According to r2SCAN+rVV10, the Rh(111)/Pca2_1-Hf0.5Zr0.5O2(111)/Rh(111) junction in short circuit (4 cation layers, ordered cation arrangement, fcc rhodium pseudomorphic to the film, single ferroelectric domain, abrupt junctions, P relative to centrosymmetric cubic fluorite) (remark: not checked against measurements; rough, as the film has no bulk-like middle) has an out-of-plane polarization in the film's middle as a share of the bulk's of 107 %.
According to r2SCAN+rVV10, tetragonal-phase (P4mm) KNbO3(001) with SrO-terminated SrVO3(001) top and bottom contacts shorted together (ferroelectric thickness 17 cation layers, NbO2 terminal planes, cubic perovskite SrVO3 contacts strained to match the film, ideally abrupt interfaces, one domain) (remark: not checked against measurements; carriers spilled into the film in r2SCAN+rVV10, so barriers and fields reflect a pinned band edge, not the interface) has an out-of-plane polarization in the film's middle as a share of the bulk's of 69 %.
At the r2SCAN+rVV10 level, a wurtzite-phase Al0.67Sc0.33N(0001) layer between two platinum (111) contacts held at the same potential (8 cation planes thick, ordered alloy with zigzag chains of the rarer cation, at -2% biaxial strain, fcc Pt strained to fit the film, abrupt single-domain model) (remark: not checked against measurements) shows an out-of-plane polarization in the film's middle as a share of the bulk's of 101 %.
At the r2SCAN+rVV10 level, a wurtzite-type Al0.67Sc0.33N(0001) layer contacted on both sides by grounded TiN(001) electrodes (monodomain ordered-alloy ferroelectric (zigzag minority-cation chains) 8 cation layers thick, B1 TiN constrained to its in-plane lattice, abrupt interfaces) (remark: not checked against measurements; the electrode is strained by up to 5.6%; a band edge is near the Fermi level in r2SCAN+rVV10, so carriers may spill into the film) shows an out-of-plane polarization in the film's middle as a share of the bulk's of 93 %.
According to r2SCAN+rVV10, a short-circuited Mo(110)/Hf0.5Zr0.5O2(001)/Mo(110) capacitor with a polar Pca2_1 film (8 cation planes thick, ordered alloy, bcc Mo strained to fit the film, abrupt single-domain model, polarization counted from cubic fluorite, with 1/2 O removed for each outermost cation at its top interface, polarized toward the top interface) (remark: not checked against measurements) has an out-of-plane polarization in the film's middle as a share of the bulk's of 91 %.
According to r2SCAN+rVV10, a short-circuited Ru(0001)/Hf0.5Zr0.5O2(111)/Ru(0001) capacitor with a polar Pca2_1 film (4 cation layers, ordered alloy, hcp Ru strained to match the film, abrupt interfaces, single domain, polarization referenced to cubic fluorite) (remark: not checked against measurements; rough, as the film has no bulk-like middle) has an out-of-plane polarization in the film's middle as a share of the bulk's of 114 %.
At the r2SCAN+rVV10 level, a shorted FeCAP made of (001)-oriented Pca21 Hf0.5Zr0.5O2 and (111)-oriented, titanium-terminated TiN electrodes (8 cation planes thick, ordered alloy, rock-salt TiN strained to fit the film, abrupt single-domain model, polarization counted from cubic fluorite, with 1 O removed for each outermost cation at its top interface, polarized away from the top interface) (remark: not checked against measurements; the film became distorted at an interface) shows an out-of-plane polarization in the film's middle as a share of the bulk's of 86 %.
According to r2SCAN+rVV10, a shorted capacitor of polar (Pca21) ZrO2 (001) between WSi2(110) electrodes (8 cation planes thick, tetragonal WSi2 strained to fit the film, abrupt single-domain model, polarization counted from cubic fluorite) (remark: not checked against measurements; the electrode is strained by up to 7.2%) has an out-of-plane polarization in the film's middle as a share of the bulk's of 120 %.